Calculated properties

formula  case  functional  remark  log10(k_max / s⁻¹) at 300 °C in 100 Pa N2, with k_max an upper bound on the rate constant
gas-phase reaction CF3C(O)CCOH → OHCCCO + CF3  -  a collision-limit estimate on r²SCAN-D4//PBE0-D3(BJ) with Lindemann falloff  not checked against measurements  -3.5
the gas-phase reaction SiH3Cl → SiH3 + Cl  -  a collision-limit estimate on CCSD(T)//PBE0-D3(BJ) with Lindemann falloff  not checked against measurements  -26.2
gas-phase reaction Al(CH3CH(CH2)CH3)2(dmap) → Al(CH3CH(CH2)CH3)2 + dmap  dmap: 1-dimethylamino-2-propoxide  a collision-limit estimate on ωB97M(2)//PBE0-D3(BJ) with Lindemann falloff  not checked against measurements  -31.3
the gas-phase reaction Si(CH3)3(OCH(CH2N(CH3)2)(CH3)) → Si(CH3)3(OCHCH3) + CH3N(CH2)CH3  -  a collision-limit estimate on ωB97M(2)//PBE0-D3(BJ) with Lindemann falloff  not checked against measurements  -8.1
the gas-phase reaction MoO2F → MoOF + O  -  a collision-limit estimate on ωB97M-V//PBE0-D3(BJ) with Lindemann falloff  not checked against measurements  -40.0
gas-phase reaction Pt(MeCp)(CH3)3 → Pt(CH3)3 + MeCp  -  a collision-limit estimate on ωB97M-V//PBE0-D3(BJ) with Lindemann falloff  not checked against measurements  -6.3
the gas-phase reaction Ir(acac)(cod) → Ir(acac) + cod  acac: acetylacetonate, cod: 1,5-cyclooctadiene  a collision-limit estimate on ωB97M-V//PBE0-D3(BJ) with Lindemann falloff  not checked against measurements  -22.7
the gas-phase reaction MoO2Cl → MoOCl + O  -  a collision-limit estimate on ωB97M(2)//PBE0-D3(BJ) with Lindemann falloff  not checked against measurements  -42.5
gas-phase reaction Al(CH3CH(CH2)CH3)F2 → Al(CH3CHCH2)F2 + CH3  -  a collision-limit estimate on r²SCAN-D4//PBE0-D3(BJ) with Lindemann falloff  not checked against measurements  -7.8
gas-phase reaction CH3NCH2 → CH2N + CH3  -  a collision-limit estimate on r²SCAN-D4//PBE0-D3(BJ) with Lindemann falloff  not checked against measurements  -8.9
gas-phase reaction AlBrI2 → AlBrI + I  -  a collision-limit estimate on r²SCAN-D4//PBE0-D3(BJ) with Lindemann falloff  not checked against measurements  -15.1
gas-phase reaction Ni(dmap)2 → Ni(dmap) + dmap  dmap: 1-dimethylamino-2-propoxide  a collision-limit estimate on ωB97M-V//PBE0-D3(BJ) with Lindemann falloff  not checked against measurements; unsure, as CCSD(T) disagrees; a ground state's spin is unsure  -17.3